harmonic transition-state theory on optB88-vdW//rev-vdW-DF2 run on surface reaction CH₃C(O)O_ads → CH₂C(O)O_ads + H_ads on single-crystal Ni(111) (remark: the same calculation in rev-vdW-DF2 missed its lab check on barriers) finished: log10 of the forward rate constant in s⁻¹ (200 °C) = -0.4, log10 of the forward rate constant in s⁻¹ (300 °C) = 1.8, log10 of the forward rate constant in s⁻¹ (400 °C) = 3.3, log10 of the backward rate constant in s⁻¹ (300 °C, per site at unit coverages) = 8.1
harmonic transition-state theory on RPBE//rev-vdW-DF2 run on Langmuir–Hinshelwood step Rh(CH₂CHCH₂)₃* + H* → Rh(CH₂CHCH₂)₂* + CH₃CHCH₂* on the (111) surface of Rh precovered with 5.1 H per nm², 1.57 nm² cell (remark: a lower path, on which other bonds change too, may exist; only an estimate, as no saddle converged; may be too fast, as any rise to the separated fragments isn't counted) finished: log10 of the forward rate constant in s⁻¹ (200 °C, per site at unit coverages) = 8.5, log10 of the forward rate constant in s⁻¹ (300 °C, per site at unit coverages) = 9.2, log10 of the forward rate constant in s⁻¹ (400 °C, per site at unit coverages) = 9.8
harmonic transition-state theory on RPBE//rev-vdW-DF2 run on fragmentation of surface-bound SiHCH₃ into CH₃ and SiH adsorbates on ZrSi₂(021) (Si as the terminating layer, unit cell edges c < a < b) finished: log10 of the forward rate constant in s⁻¹ (200 °C) = -3.7, log10 of the forward rate constant in s⁻¹ (300 °C) = -0.9, log10 of the forward rate constant in s⁻¹ (400 °C) = 1.1, log10 of the backward rate constant in s⁻¹ (300 °C, per site at unit coverages) = -3.3
harmonic transition-state theory on optB88-vdW//rev-vdW-DF2 run on *CH₂C + *O → *CHC + *OH on Ru(101̄1) (remark: the same calculation in rev-vdW-DF2 missed its lab check on barriers) finished: log10 of the forward rate constant in s⁻¹ (200 °C, per site at unit coverages) = 0.2, log10 of the forward rate constant in s⁻¹ (300 °C, per site at unit coverages) = 2.4, log10 of the forward rate constant in s⁻¹ (400 °C, per site at unit coverages) = 4.0, log10 of the backward rate constant in s⁻¹ (300 °C, per site at unit coverages) = 5.0
harmonic transition-state theory on optB88-vdW//rev-vdW-DF2 run on HCl* → Cl* + H* on Cl-precovered Mo(321) (9.0 Cl atoms/nm²), 1.11 nm² cell (remark: the same calculation in rev-vdW-DF2 missed its lab check on clean surfaces' barriers; the layer rearranges into a higher form than its reference, and a lower one may exist; the saddle is mainly another motion than the bond's breaking) finished: log10 of the forward rate constant in s⁻¹ (200 °C) = 5.7, log10 of the forward rate constant in s⁻¹ (300 °C) = 6.9, log10 of the forward rate constant in s⁻¹ (400 °C) = 7.7, log10 of the backward rate constant in s⁻¹ (300 °C, per site at unit coverages) = -1.3, log10 of the reaction probability per collision from the gas (300 °C, if the layer doesn't block it) = -5.1
harmonic transition-state theory on rev-vdW-DF2 run on surface reaction CHNH₂_ads → CHNH_ads + H_ads on single-crystal Pt(111) (remark: this method missed its lab check on barriers) finished: log10 of the forward rate constant in s⁻¹ (200 °C) = 5.1, log10 of the forward rate constant in s⁻¹ (300 °C) = 6.6, log10 of the forward rate constant in s⁻¹ (400 °C) = 7.6, log10 of the backward rate constant in s⁻¹ (300 °C, per site at unit coverages) = 5.8
harmonic transition-state theory on rev-vdW-DF2 run on fragmentation of adsorbed COOH into CO and OH adspecies on Si-terminated CoSi₂(111) (remark: this method missed its lab check on barriers) finished: log10 of the forward rate constant in s⁻¹ (200 °C) = 6.1, log10 of the forward rate constant in s⁻¹ (300 °C) = 7.4, log10 of the forward rate constant in s⁻¹ (400 °C) = 8.3, log10 of the backward rate constant in s⁻¹ (300 °C, per site at unit coverages) = -1.6
harmonic transition-state theory on RPBE//rev-vdW-DF2 run on Al(C₂H₅)₂* + NiCl₂* → Al(C₂H₅)₂Cl* + NiCl* on NiAl(110) (Al/Ni termination) (remark: the saddle is only one stage's, and another may be higher; DFT didn't follow the whole path) finished: log10 of the forward rate constant in s⁻¹ (200 °C, per site at unit coverages) = 6.1, log10 of the forward rate constant in s⁻¹ (300 °C, per site at unit coverages) = 7.1, log10 of the forward rate constant in s⁻¹ (400 °C, per site at unit coverages) = 7.8, log10 of the backward rate constant in s⁻¹ (300 °C, per site at unit coverages) = 7.8
harmonic transition-state theory on r²SCAN+rVV10//rev-vdW-DF2 run on decomposition of surface-bound C₂H₆ to 2 surface-bound CH₃ fragments on aluminum/iridium-terminated IrAl(110) (remark: the same calculation in rev-vdW-DF2 missed its lab check on barriers) finished: log10 of the forward rate constant in s⁻¹ (200 °C) = -18.9, log10 of the forward rate constant in s⁻¹ (300 °C) = -13.7, log10 of the forward rate constant in s⁻¹ (400 °C) = -10.0, log10 of the backward rate constant in s⁻¹ (300 °C, per site at unit coverages) = -11.5, log10 of the reaction probability per collision from the gas (300 °C) = -25.4
harmonic transition-state theory on rev-vdW-DF2 run on the reaction SiHOCH3* → SiOCH3* + H* on Si-terminated TaSi2(10-12) (remark: this method missed its lab check on barriers; the surface itself rearranges) finished: log10 of the forward rate constant in s⁻¹ (200 °C) = 12.5, log10 of the forward rate constant in s⁻¹ (300 °C) = 12.6, log10 of the forward rate constant in s⁻¹ (400 °C) = 12.7
harmonic transition-state theory on RPBE//rev-vdW-DF2 run on surface step CH₂C(CH₂)C(CH₂)CH₂(ads) → CH₂C(CH)C(CH₂)CH₂(ads) + H(ads) on CsCl-structured RuSi(110) with mixed Ru/Si termination finished: log10 of the forward rate constant in s⁻¹ (200 °C) = 1.8, log10 of the forward rate constant in s⁻¹ (300 °C) = 3.6, log10 of the forward rate constant in s⁻¹ (400 °C) = 5.0, log10 of the backward rate constant in s⁻¹ (300 °C, per site at unit coverages) = 9.7
harmonic transition-state theory on rev-vdW-DF2 run on surface reaction Al(CH₃CH(CH₂)CH₃)(CH₂CHCH₂)(ads) → Al(CH₂CHCH₂)(ads) + CH₃CH(CH₂)CH₃(ads) on CoAl(110), Al/Co-terminated (remark: this method missed its lab check on barriers) finished: log10 of the forward rate constant in s⁻¹ (200 °C) = 1.5, log10 of the forward rate constant in s⁻¹ (300 °C) = 3.3, log10 of the forward rate constant in s⁻¹ (400 °C) = 4.5, log10 of the backward rate constant in s⁻¹ (300 °C, per site at unit coverages) = 4.3